Calculated properties

Sn3As4 [P-43m]
functional: r²SCAN+rVV10 and r²SCAN
remark: signs depend on the cell's orientation
d14: 8.6 pC/N